| Compound | Case | Theory | Remark | Shortest Ru-Al distance from the solute [Å] | Bader charge of the Ru solute [e] | Voronoi volume of the Ru solute [Å³] |
|---|---|---|---|---|---|---|
| Al3Sc(111)/SiO2(0001) coincidence interface (α-quartz, O-terminated), Ru on Sc site | solute at its lowest-energy site, one per 0.87 nm², with SiO2 strained 1.7% and 1.7% to fit a 3:4 surface-cell match at 30° rotation | r²SCAN | an idealized interface, with no sites tried inside the SiO2; the partner has distorted; a lower structure may exist | 2.36 | -4.72 | 13.8 |